Formula & System & Functional & Remark & C_Q(¹¹⁵In) [MHz] \\
\hline
amorphous In$_2$O$_3$ & In atom (bonded to 5 O; 3.42 Å from the defect) at an O vacancy with one H 2.5 Å away (charge -1; as H on metal; the missing O was bonded to 3 In; the metals nearest to the vacant site are In at 1.7 Å, In at 2.0 Å, In at 2.5 Å, In at 3.3 Å and In at 4.0 Å) & LAK on r2SCAN geometries & such values missed their lab check, which had only other elements; a learned potential made the glass; it may ionize in a larger cell; metals trap two of the electrons, and in HSE06 such forms are almost never as stable as charge +1 & 309 \\
amorphous InZnO_x (In/Zn = 2/1) & In atom (bonded to 5 O at 2.08 to 2.19 Å), defect-free, quenched sample 8 & HSE06 on r2SCAN geometries & such values missed their lab check, which had only other elements; a learned potential made the glass & -173 \\